AlSr, (11-20) surface slab, about 9 Å thick, with In for the outermost Al by BEEF-vdW => E_vac − EF 3.51 eV
In6Sn (R-3), (10-10) surface, 8.1 Å film by r2SCAN (remark: doubtful) => E_vac − EF 3.97 eV
(001)-oriented ZnNiAs surface (P4/nmm, #129), 5.5 Å film by PBEsol => E_vac − EF 4.68 eV
(001)-oriented Sn2CuSr surface (Cmcm, #63), 9.0 Å film by SOGGA => E_vac − EF 3.90 eV
Ti2PS2 (R-3m, #166), two-dimensional crystal, 3 layers by HSE06+D3(BJ) (remark: doubtful) => E_vac − EF 5.62 eV
LaYInGa, (110) film, about 8 Å thick, with Tl for the outermost In by HSE06 => E_vac − EF 3.46 eV
BaIr2 (P4332), (001) surface, 6.7 Å film by TASK => E_vac − EF 2.72 eV
(001)-oriented Ga2Ir4SrGe4 surface (I-42m, #121), 13.4 Å film by HISS => E_vac − EF 4.86 eV
(100)-oriented Al3Ga2O8 surface (C2/m, #12), 13.5 Å film by PBEsol => E_vac − EF 6.96 eV
BaIr8P4 (I4/m), (110) surface, 7.3 Å film by LDA => E_vac − EF 5.37 eV
SrLa2Cu6, (10-10) film, about 13 Å thick ({11-20} on the underlying hexagonal axes), with Ag for the outermost Cu by vdW-DF2 => E_vac − EF 4.09 eV
TaNbN (P-3m1), (10-10) surface, 10.7 Å film by PBEsol => E_vac − EF 3.82 eV
(11-20)-oriented SnAuAs surface (P3m1, #156), 3.9 Å film by optB88-vdW => E_vac − EF 4.81 eV
(100)-oriented Co2Mn3 surface (C2/m, #12), 8.2 Å film by PBEsol (remark: doubtful) => E_vac − EF 4.75 eV
Nb2CSe2, two-dimensional crystal by LDA => E_vac − EF 5.34 eV
SrCuGaN (P4/nmm), (100) surface, 7.5 Å film by PBEsol => E_vac − EF 2.82 eV
LaCoIrGe2 (I-4m2), (100) surface, 4.1 Å film by HSE06 => E_vac − EF 3.99 eV
(11-20)-oriented PdPtMg4Ge2 surface (P-6m2, #187), 6.6 Å film by optB88-vdW => E_vac − EF 4.02 eV
(10-10)-oriented Ti2Ge surface (P63/mmc, #194), 11.6 Å film by LDA => E_vac − EF 4.16 eV
(100)-oriented Ni2PtRu surface (I-4m2, #119), 7.3 Å film by HSE06 => E_vac − EF 5.24 eV
(101)-oriented Al2CuSe4 surface (I-42m, #121), 9.5 Å film by r2SCAN => E_vac − EF 5.99 eV
NbTe2 (P63/mmc, #194), two-dimensional crystal, 1 layer by rev-vdW-DF2 => E_vac − EF 4.85 eV
Sn2O3, P substituting for Sn (6-fold site) in a sheet, 1 in 12 by WC (remark: doubtful) => E_vac − EF 3.49 eV
(100)-oriented Ga2Zn7Sc3 surface (C2/m, #12), 12.7 Å film by HSE06 => E_vac − EF 3.79 eV
Zn2Cu7, (10-10) surface slab, about 12 Å thick by PBEsol => E_vac − EF 4.79 eV
BaRhGe3 (I4mm), (100) surface, 4.5 Å film by r2SCAN => E_vac − EF 3.47 eV
(0001)-oriented RhIr2Mg6 surface (P-3m1, #164), 8.4 Å film by vdW-DF2 => E_vac − EF 3.48 eV
AlNiPt2Co2, (110) surface slab, about 8 Å thick, with Cu for the outermost Al by LDA => E_vac − EF 5.13 eV
TaNiGa (P-6m2), (11-20) surface, 6.2 Å film by r2SCAN => E_vac − EF 4.76 eV
Ni3Ge, (100) surface slab, about 9 Å thick, with Cu for the outermost Ni by HISS => E_vac − EF 4.68 eV
(11-20)-oriented Pd2ZrBaSb2 surface (P-3m1, #164), 6.8 Å film by WC => E_vac − EF 3.35 eV
SrLaCu2Sb2 (P-3m1), (11-20) surface, 6.6 Å film by r²SCAN+SOC => E_vac − EF 3.29 eV